First-principles data

Within r²SCAN+rVV10, an adatom of Al on free-standing monolayer PdSe2 (pentagonal) (remark: depends on the cell's size; not checked against measurements) is found to have a binding energy of the free neutral atom to the sheet (positive if bound) of 3.81 eV.

Within r²SCAN+rVV10, a surface O atom (bonded to H and 2 Ga; 0.2 Å below the adsorbate-free surface's top heavy atom) beside reacted acetylacetone (enol) (split into C5H7O2 (on Ga) and H (on O)) on bare β-Ga2O3(010) (coverage 0.73 per nm²) (remark: the surface is metastable, as it has a lower form; other products may be lower) is found to have a r(O-H) of 0.96 Å and a r(O-Ga) of 1.93 Å.